added Ti atom in a-In₂O₃, E_F = E_g/2 above the VBM by r2SCAN+rVV10 on r2SCAN geometries (remark: not checked against measurements; a learned potential made the glass; the cell was lower at charge +3, which isn't counted) => most stable charge state 4 e
wurtzite GaN (P63mc), F on N's site next to Li on Ga's site, charge +1, spin 1/2, about Cs symmetry, nucleus: F with 1 Li at 2.07 Å and 3 Ga at 2.13 to 2.26 Å, part of the defect, 3.42 Å from the atom with the most spin by PBEsol on HSE06 geometries => net spin on the atom (in its Voronoi cell) 0.001 electrons